When Ni3Pt3Rh4Ir2O18 (space group P3) is calculated with r2SCAN+U with the gap of HSE06, with independent particles, the k_film(365 nm) is 1.90 and the optical constant n of the film at a wavelength of 365 nm is 2.99.
We ran r2SCAN, with independent particles on InSm3S (space group Pnma) and found that its k_film(365 nm) is 1.68 and its optical constant n of the film at a wavelength of 365 nm is 2.20.
When Fe3Ta3O (space group Fd-3m) is calculated with r2SCAN, with independent particles, the k_film(365 nm) is 2.83 and the optical constant n of the film at a wavelength of 365 nm is 2.81.
When Bi2Ir5RhTi2Hf4Sb4 (space group P21/m) is calculated with r2SCAN, with independent particles, the k_film(365 nm) is 2.72 and the optical constant n of the film at a wavelength of 365 nm is 3.14.
When AgGe2P3 (space group Cmc21) is calculated with r2SCAN with the gap of HSE06, with independent particles, the k_film(365 nm) is 2.64 and the optical constant n of the film at a wavelength of 365 nm is 3.34.
When Pt3MnO4 (space group Pm-3n) is calculated with r2SCAN+U, with independent particles, the k_film(365 nm) is 1.38 and the optical constant n of the film at a wavelength of 365 nm is 2.74.
We ran r2SCAN+U with the gap of HSE06, with independent particles on Mg9CuO10 (space group C2/m) and found that its k_film(365 nm) is 0.00 and its optical constant n of the film at a wavelength of 365 nm is 1.81.
When W23Si44Bi8As2 (space group Pmmm) is calculated with r2SCAN, with independent particles, the k_film(365 nm) is 2.34 and the optical constant n of the film at a wavelength of 365 nm is 3.73.
When Hf5Ge3C (space group P63/mcm) is calculated with r2SCAN, with independent particles, the k_film(365 nm) is 2.61 and the optical constant n of the film at a wavelength of 365 nm is 3.02.
We ran r2SCAN+rVV10, with independent particles on Ir2Te5 (space group Pnnm) and found that its k_film(365 nm) is 2.80 and its optical constant n of the film at a wavelength of 365 nm is 3.12.
When Ti3InN (space group Pm-3m) is calculated with r2SCAN, with independent particles, the k_film(365 nm) is 2.52 and the optical constant n of the film at a wavelength of 365 nm is 2.20.
When Be9Co2Si (space group P-4m2) is calculated with r2SCAN with the gap of HSE06, with independent particles, the k_film(365 nm) is 2.91 and the optical constant n of the film at a wavelength of 365 nm is 3.98.
When MgCu2O4 (space group I41/a) is calculated with r2SCAN with the gap of HSE06, with independent particles, the k_film(365 nm) is 1.69 and the optical constant n of the film at a wavelength of 365 nm is 3.87.
When Au2CuO4 (space group P21/c) is calculated with r2SCAN+U with the gap of HSE06, with independent particles, the k_film(365 nm) is 0.43 and the optical constant n of the film at a wavelength of 365 nm is 3.19.
We ran r2SCAN with the gap of HSE06, with independent particles on CoHfAs (space group F-43m) and found that its k_film(365 nm) is 2.30 and its optical constant n of the film at a wavelength of 365 nm is 4.31.
When Mg2B (space group P-3m1) is calculated with r2SCAN, with independent particles, the k_film(365 nm) is 2.74 and the optical constant n of the film at a wavelength of 365 nm is 0.49.